Simulation summary

Calculations on the recoil ejection of AlF from the surface of F-modified Al(111) (4.8 F nm⁻² added to the bare surface) (AlF launched as a whole with 9.877 eV along the outward normal, its Al having 3 bonds to surface F and lying 1.63 Å below the outermost atom, 0.83 nm² surface cell, T = 0 K, single trajectory) with r²SCAN molecular dynamics yield a normal component of the AlF kinetic energy after 8.36 fs of 7.94 eV, a normal component of the AlF kinetic energy after 19.22 fs of 4.37 eV, a normal component of the AlF kinetic energy after 31.78 fs of 2.18 eV, a normal component of the AlF kinetic energy after 54.12 fs of 0.79 eV and a normal component of the AlF kinetic energy after 79.72 fs of 0.86 eV.